formula; space group; case; functional; result
InGa4P3As2; No. 160; uniaxial [11-20] strain of +1.5%, laterally clamped; GFN1-xTB (tight binding); "elastic strain energy 1.822 meV/atom; uniaxial stress (+ tensile, − compressive) 1.637 GPa"
Pb4S3Se; No. 123; -; r2SCAN; atomic volume 27 Å3/atom